First-principles data

Compound & Symmetry & Case & Functional & Substitution energy [eV] \\
\hline
Y3Sc2AlN6 & P3m1 & Ti substituting for Sc (site 2 of 2), 1 in 6 & PBE & 0.43 \\